1. TaN [Fm-3m], free-standing 0.43 nm diameter [100] nanowire, 6 atoms per repeat, as Ta3N3: r2SCAN (remark: not checked against measurements) E − E$_{bulk}$ per atom at 0 K 1.255 eV atom⁻¹, surface excess energy based on nominal area at 0 K 2.03 J m⁻²